First-principles data

| crystal | symmetry | case | theory | surface energy per unit area [J/m²] |
|---|---|---|---|---|
| Sr2PdAg (110) | P4/mmm, #123 | 10.6 Å film | r²SCAN | 0.57 |